Simulation summary

When PbCdSe2 (lead cadmium selenide) (R3m) is calculated with GLLB-SC, the electron band mass is 0.30 m₀.
We ran RPBE+D3 on cubic perovskite CsPbF3 and found that its electron band mass is 0.42 m₀.